Computed values

| Crystal | Theory | Remark | Thermochemical threshold energy at 0 K [eV] |
|---|---|---|---|
| the gas-phase dissociative ionization e⁻ + SiCl2(OEt) → SiCl2⁺ + OEt + 2 e⁻ | B2GP-PLYP-D3(BJ)//ωB97X-D3(BJ) | not checked against measurements; a structure keeps a stray imaginary mode | 12.61 |
| dissociative electron ionisation of an isolated NbOBr3 molecule giving neutral NbBr3, O⁺ and 2 outgoing electrons | B2GP-PLYP-D3(BJ)//ωB97X-D3(BJ) | not checked against measurements | 21.43 |
| fragmentation of a free Al(SH) molecule into Al⁺ + SH⁻ by inelastic electron scattering | r2SCAN-D4//ωB97X-D3(BJ) | not checked against measurements | 7.76 |
| the gas-phase dissociative ionization e⁻ + GeH3(OH) → GeH2(OH) + H⁺ + 2 e⁻ | r2SCAN-D4//ωB97X-D3(BJ) | not checked against measurements | 16.98 |
| the gas-phase dissociative ionization e⁻ + PtOBr → PtBr⁺ + O + 2 e⁻ | B2GP-PLYP-D3(BJ)//ωB97X-D3(BJ) | not checked against measurements; a ground state's spin is unsure | 13.14 |
| dissociative electron ionisation of an isolated VOCl3 molecule giving neutral VCl3, O⁺ and 2 outgoing electrons | ωB97M-V//ωB97X-D3(BJ) | not checked against measurements; unsure, as CCSD(T) disagrees | 18.85 |
| the gas-phase dissociative electron attachment e⁻ + SnCl(OH)3 → Sn(OH)3⁻ + Cl | ωB97M-V//ωB97X-D3(BJ) | not checked against measurements | 0.73 |
| the gas-phase dissociative ionization e⁻ + TaF5(NHMe2) → TaF5⁺ + HNMe2 + 2 e⁻ | PBE0-D3(BJ)//ωB97X-D3(BJ) | not checked against measurements | 14.70 |
| gas-phase dissociative ionization e⁻ + GeMeEt → GeMe + C2H5⁺ + 2 e⁻ | CCSD(T)//ωB97X-D3(BJ) | not checked against measurements | 10.69 |
| dissociative attachment process e + FeO2 → O⁻ + FeO in the gas phase | PBE0-D3(BJ)//ωB97X-D3(BJ) | not checked against measurements; a ground state's spin is unsure | 2.39 |
| dissociative electron ionisation of an isolated PtCl2(CO) molecule giving neutral PtCl(CO), Cl⁺ and 2 outgoing electrons | PBE0-D3(BJ)//ωB97X-D3(BJ) | not checked against measurements | 15.53 |
| process e⁻ + Sb(OH)3 → Sb(OH)2⁻ + OH (DEA, gas phase) | ωB97M-V//ωB97X-D3(BJ) | not checked against measurements | 2.76 |
| dissociative attachment process e + GeF4(OH2) → F⁻ + GeF3(OH2) in the gas phase | B2GP-PLYP-D3(BJ)//ωB97X-D3(BJ) | not checked against measurements | 1.86 |
| gas-phase dissociative electron attachment e⁻ + V(OiPr) → V⁻ + OiPr | r2SCAN-D4//ωB97X-D3(BJ) | not checked against measurements | 3.53 |
| the gas-phase dissociative electron attachment e⁻ + SiH2(NHMe2) → SiH(NHMe2)⁻ (as loosely held pieces) + H | CCSD(T)//ωB97X-D3(BJ) | not checked against measurements | 3.11 |
| gas-phase dissociative ionization e⁻ + WCl5(NHMe) → WCl5⁺ + NHMe + 2 e⁻ | B2GP-PLYP-D3(BJ)//ωB97X-D3(BJ) | not checked against measurements | 10.93 |